Simulation summary

HSE06 on r2SCAN geometries gives an O atom (bonded to 2 In and 1 Zn; 2.83 Å from the defect) at an O vacancy holding one H (charge +1; as H on metal; the missing O was bonded to 2 In and 1 Ga; nearest metals In at 2.1 Å, In at 2.4 Å, Zn at 2.6 Å, Ga at 2.7 Å and Zn at 3.1 Å) in amorphous oxide with a metal composition of In:Ga:Zn = 2:1:1 (remark: such values missed their lab check; a learned potential made the glass; the sign means little, as η is near 1) a ¹⁷O C_Q of -5.77 MHz.
LAK on r2SCAN geometries predicts that an O atom (bonded to 2 In and 2 Zn; 2.79 Å from the defect) at interstitial H (charge -1; as H on metal; nearest metals Zn at 1.6 Å, Zn at 1.8 Å, In at 2.6 Å, In at 2.8 Å and Zn at 3.2 Å) in amorphous In-Zn mixed oxide with a molar In-to-Zn ratio of 1:1 (remark: such values missed their lab check; a learned potential made the glass; usually not the lowest form at this charge; includes a lasting rearrangement of the glass) has a ¹⁷O C_Q of 2.61 MHz.
HSE06 on r2SCAN geometries gives an O atom (bonded to 3 In; 3.52 Å from the defect) at an O vacancy (charge 0; the missing O was bonded to 4 In; nearest metals In at 1.6 Å, In at 1.8 Å, In at 2.4 Å, In at 2.5 Å and In at 3.7 Å) in amorphous-phase In2O3 (remark: such values missed their lab check; a learned potential made the glass) a ¹⁷O C_Q of 4.47 MHz.
HSE06 on r2SCAN geometries gives an O atom (bonded to 2 In and 1 Ga; to 3 In and 1 Ga without the defect; 3.55 Å from the defect) at interstitial H (charge +1; as a hydroxyl; nearest metals Ga at 2.3 Å, Zn at 2.5 Å, In at 2.5 Å, Ga at 2.6 Å and Zn at 2.9 Å) in amorphous oxide with a metal composition of In:Ga:Zn = 2:1:2 (remark: such values missed their lab check; a learned potential made the glass) a ¹⁷O C_Q of -4.70 MHz.
LAK on r2SCAN geometries predicts that an O atom (bonded to 1 In, 1 Ga and 1 Zn; 2.74 Å from the defect) at interstitial H (charge -1; as H on metal; nearest metals Zn at 1.6 Å, Zn at 1.7 Å, Zn at 3.0 Å, Ga at 3.1 Å and Zn at 3.2 Å) in amorphous-phase InGaZnO4 (remark: such values missed their lab check; a learned potential made the glass; usually not the lowest form at this charge) has a ¹⁷O C_Q of 4.08 MHz.
LAK on r2SCAN geometries predicts that an O atom (neighbours Ga at 1.83 Å (which has 5 O), Ga at 1.90 Å (4 O), Zn at 1.99 Å (4 O); 1.79 Å from the defect) at an O vacancy holding one H (charge -1; as H on metal; the missing O was bonded to 2 Ga and 2 Zn; nearest metals Ga at 1.4 Å, Ga at 1.7 Å, Ga at 2.1 Å, Ga at 3.0 Å and Ga at 3.6 Å) in amorphous Ga-Zn mixed oxide with a molar Ga-to-Zn ratio of 5:1 (remark: such values missed their lab check; a learned potential made the glass; metals trap two of the electrons, and in HSE06 such forms are almost never as stable as charge +1) has a ¹⁷O C_Q of 4.45 MHz and a η_Q of 0.37.
LAK on r2SCAN geometries predicts that an O atom (bonded to 2 In and 1 Ga; 3.11 Å from the defect) at interstitial H (charge -1; as a hydroxyl; nearest metals In at 2.7 Å, In at 2.7 Å, Ga at 2.9 Å, In at 3.0 Å and In at 3.0 Å) in amorphous In-Ga mixed oxide with a molar In-to-Ga ratio of 1:1 (remark: such values missed their lab check; a learned potential made the glass; metals trap two of the electrons, and in HSE06 such forms are almost never as stable as charge +1) has a ¹⁷O C_Q of 4.90 MHz.
r²SCAN predicts that an O atom (bonded to 3 Ga and 1 Zn; 3.50 Å from the defect) at an O vacancy (charge 0; the missing O was bonded to 1 In and 2 Ga; nearest metals Ga at 1.5 Å, Ga at 1.5 Å, In at 2.3 Å, Ga at 2.7 Å and Ga at 3.5 Å) in amorphous In-Ga-Zn oxide (In:Ga:Zn = 2:3:1) (remark: such values missed their lab check; a learned potential made the glass) has a ¹⁷O C_Q of 2.63 MHz and a η_Q of 0.67.